Calculations on a substrate-free Hf0.5Zr0.5O2 film with a thickness of 8 cation layers, cut parallel to the (101) plane of the polar Pca21 crystal ([001] polar axis, Hf and Zr on alternating atomic planes, HF adsorbed on both surfaces at 1 per 37 Å² each) with r2SCAN+rVV10 (remark: not checked against measurements; includes the effect of the field from its faces' net charge; the bare film is only metastable; it may have no barrier to the lower form; only metastable) yield a binding energy per adsorbed HF relative to the pristine film (negative for favorable binding) of -2.989 eV.
Calculations on a Pbcn ZrO2 (100) slab in vacuum (6 cation layers) (indices for (a, b, c) = (5.0, 5.6, 5.2) Å, 2 H2O(ads) per 29 Å² on each side) with r2SCAN on r2SCAN+rVV10 geometries (remark: the same calculation in r2SCAN+rVV10 missed its lab check; the Pbcn crystal isn't quite a minimum; the bare film is only metastable) yield a binding energy per adsorbed H2O relative to the pristine film (negative for favorable binding) of -2.009 eV.